Simulation summary

Ta3Co7B2 (#166) by DFT-PBE → E_form -0.35 eV/atom
CuZn(OH)4 (#6) by DFT-HSE06 → calculated bandgap energy 3.62 eV
CoCrO(PO4) (C2/c) by PBE+U → max. atomic moment 2.59 Bohr magnetons, saturation magnetization 0.00 T, energy advantage of parallel spin alignment over the best alternative arrangement -13 meV per magnetic atom
Th13Co8Au6Sn13 (R3) by DFT-r2SCAN → ρ 10.49 g cm⁻³, signed distance to the hull of all other phases (positive above) -8 meV atom⁻¹, E_coh 5.03 eV/atom
LuTiO3 (R32) by DFT-r2SCAN → cell volume per atom 12.1 A^3/atom
K2PdF4 (C2/m) by r²SCAN+rVV10 → cell volume per atom 16.6 A^3/atom
Cs2TlNiF6 (R-3m) by r²SCAN+U → cell volume per atom 17.9 A^3/atom
NaTl2YF6 (#225) by DFT-r2SCAN → cell volume per atom 17.1 A^3/atom
ScMn2B2 (#139) by DFT-r2SCAN → cell volume per atom 11.0 A^3/atom
K2TiS3 (#38) by DFT-HSE06 → calculated min. direct gap 2.31 eV
Sr6Lu17AuO32 (#6) by DFT-HSE06 → total magnetic moment per atom 0.00 Bohr magnetons per atom
Ti4Co7Si3 (#148) by DFT-r2SCAN → ρ 6.86 g cm⁻³, signed distance to the hull of all other phases (positive above) 21 meV atom⁻¹, E_coh 5.33 eV/atom, DOS(EF) 0.22 per eV per atom